| Crystal | Space group | Case | Theory | DOS near E_F (about ±0.2 eV) [states/eV per atom] | Spin polarization ratio near the Fermi energy [%] | Largest on-site spin moment [μ_B] |
|---|---|---|---|---|---|---|
| VSTe | P-3m1 | on the lattice of MoSTe | DFT-LDA | 1.058 | -4.61 | 0.203 |